{"compound": "zinc-blende BAs", "method": "r²SCAN with the gap of HSE06, with independent particles", "highest principal refractive index n_max (1310 nm)": 2.94}
{"compound": "monoclinic Cu2ZnIn2S5", "space_group": "Cm, No. 8", "method": "r²SCAN with the gap of HSE06, with independent particles", "highest principal refractive index n_max (1310 nm)": 2.75}
{"compound": "orthorhombic AgInSeS", "space_group": "I212121, No. 24", "method": "r²SCAN with the gap of HSE06, with independent particles", "highest principal refractive index n_max (1310 nm)": 2.66}